Calculated properties

With GGA-PBEsol, we obtain for the (110) face of B2 MnNi in Pm-3m, no. 221 (slab thickness = 12.2 Å) a surface energy of 2.00 J/m².

With GGA-PBEsol, we obtain for the (100) face of NbP2Ta in Imm2, no. 44 (slab thickness = 8.3 Å) a surface energy of 3.05 J/m².

Calculations on the (111) face of AuIn2 in Fm-3m, no. 225 (slab thickness = 3.8 Å) with GGA-PBEsol yield a surface energy of 0.62 J/m².

Calculations on the (110) face of CoCu2Ni in Pmmm, no. 47 (slab thickness = 8.1 Å) with EAM (force field) yield a surface energy of 1.66 J/m².

Calculations on the (100) face of NbSb2Ta in Imm2, no. 44 (slab thickness = 7.4 Å) with PET-OMAD-S (machine-learned potential) yield a surface energy of 1.82 J/m².

Calculations on the (100) face of MgSb2O6 (magnesium antimonate) in P42/mnm, no. 136 (slab thickness = 4.7 Å) with GGA-PBE yield a surface energy of 1.07 J/m².

With EAM (force field), we obtain for the (010) face of TiW3 in Cmmm, no. 65 (slab thickness = 4.5 Å) a surface energy of 2.23 J/m².

With PET-OMat-S (machine-learned potential), we obtain for the (110) face of AlCuGa in F-43m, no. 216 (slab thickness = 8.1 Å) a surface energy of 1.07 J/m².

With r²SCAN, we obtain for the (11-20) face of As4GaIn3 in R3m, no. 160 (slab thickness = 10.8 Å) (remark: doubtful: it includes the strain energy of another functional's geometry) a surface energy of 0.56 J/m².

With PET-OMat-S (machine-learned potential), we obtain for the (11-20) face of TiAl (titanium aluminide) in P-6m2, no. 187 (slab thickness = 7.2 Å) a surface energy of 1.50 J/m².

Calculations on the (010) surface of Fe3Ni2 in Fmmm (3.8 Å film) with GGA-PBE yield a surface energy of 2.24 J/m².

Calculations on the (101) face of CoMo2 in I4/mcm, no. 140 (slab thickness = 9.2 Å) with GGA-PBE (remark: doubtful: it includes the strain energy of another functional's geometry) yield a surface energy of 3.03 J/m².

Calculations on the (110) surface of WP2 in C2/m (11.6 Å film) with GGA-PBEsol yield a surface energy of 1.60 J/m².

With GGA-PBEsol, we obtain for the (001) face of LaNiSi2 in Cmcm, no. 63 (slab thickness = 6.1 Å) a surface energy of 1.55 J/m².

With LDA, we obtain for the (11-20) face of HgMg3S2Se2 in P3m1, no. 156 (slab thickness = 4.1 Å) (remark: doubtful: it includes the strain energy of another functional's geometry) a surface energy of 0.44 J/m².

With GGA-PBE, we obtain for the (010) face of Cd3SSeTe in Imm2, no. 44 (slab thickness = 8.9 Å) a surface energy of 0.24 J/m².